First-principles data

crystal & symmetry & case & functional & remark & result \\
\hline
Y$_{2}$Pt$_{2}$Sn & P4/mbm, #127 & (100)-oriented surface, 11.4 Å film & DFT (PBEsol) & doubtful & density of states within about 0.2 eV of the Fermi energy 0.488 states/eV per atom \\
Zr$_{4}$CuC$_{2}$N & R$\bar{3}$m, #166 & (11$\bar{2}$0)-oriented surface, 8.2 Å film & DFT (PBEsol) & - & workfunction 3.14 eV \\
Mg$_{3}$Cu$_{2}$Zn$_{2}$P$_{4}$ & P$\bar{3}$m1, #164 & - & r2SCAN+D3(BJ)-ATM & - & density of states within about 0.4 eV of the Fermi energy 0.048 states/eV per atom \\
Cs$_{2}$GeCl$_{5}$I & I4mm, #107 & - & DFT (PBEsol) & - & bulk modulus K 12 GPa \\
Ti$_{3}$MoRh$_{2}$ & P$\bar{3}$m1, #164 & (10$\bar{1}$0)-oriented surface, 7.5 Å film & DFT (PBEsol) & - & workfunction 3.73 eV \\
CdZn$_{4}$S$_{4}$Se & I$\bar{4}$m2, #119 & (100)-oriented surface, 3.9 Å film & HSE06 hybrid DFT & - & ionisation energy 6.54 eV \\
MgTiN$_{2}$ & Pnma, #62 & - & HSE06 hybrid DFT & - & formation energy per atom -1.46 eV per atom \\
ErSF & P4/nmm, #129 & (100)-oriented surface, 3.7 Å film & DFT (PBEsol) & not the ground state & maximum local spin moment 2.753 μB \\